{"compound": "Mg replacing Cu at the (101)[010] STGB in θ-CuAl₂", "system": "Cu-site substitution in the boundary plane, coverage one solute per 0.92 nm²", "method": "DFT-r2SCAN", "remark": "not checked against measurements; a lower structure of the clean boundary exists", "segregation energy from a substitutional site in bulk CuAl2 (negative if bound) [eV]": -0.29}